Computed values

Compound	Space group	System	Method	Magnetization M [μB/atom]
CoCuAl	F-43m	(110) surface, 3.9 Å film	WC	0.27
HfO4V	#4	(0 0 1) facet, t_film = 14.9 Å	r²SCAN	0.17
FeB-type MnB	Pnma	(001) surface, 8.1 Å film	rev-vdW-DF2	0.76
Cr5Te5S3	Cm	-	r²SCAN	1.09
nickel	-	thin (001)-oriented layer, approximately 9 Å thick, with Ru on the outermost Ni sites	GGA-PBE	0.22
C2InMgMn6	#225	-	WC	0.93
Cl3FeK	#62	(0 0 1) facet, t_film = 21.3 Å	LDA	0.80
GeMnPd	#189	(10-10) facet, t_film = 16.0 Å	r²SCAN	1.21
Cl6GaTi	#146	-	r²SCAN	0.12
Co2Ni	#164	(0001) facet, t_film = 18.0 Å	GGA-PBEsol	1.30
Co2Fe	#63	(0 0 1) facet, t_film = 6.1 Å	vdW-DF-cx	1.92
HfN5Ti2VZr	#44	-	vdW-DF-cx	0.05
B2Co2NiPt	#42	-	GGA-PBEsol	0.22
Ti2ZrNbO8	C222	-	LDA	0.00
1T-chromium ditelluride	#164	nanosheet, number of layers: 1	GGA-PBEsol	0.81
L12 Fe3Pt	-	(1 1 1) facet, t_film = 6.5 Å	GGA-PBE	2.28